First-principles data

We ran PET-OMAD-S+D3(BJ) (machine-learned potential) on Ga3AlTeSe3 in P3m1 (at 4 GPa) and found that its average volume per atom is 22.3 Å^3/atom.